Computed values

formula	space group	functional	result
monoclinic In2(BF4)F	Cm	r²SCAN+rVV10 and r²SCAN	mean longitudinal polar phonon 26 meV
ScInS2	R-3m	HSE06 + SOC	undoped Seebeck coefficient (a, 600 K) -102 μV/K; undoped Seebeck coefficient (a, 900 K) -118 μV/K; undoped Seebeck coefficient (c, 600 K) 493 μV/K; undoped Seebeck coefficient (c, 900 K) 350 μV/K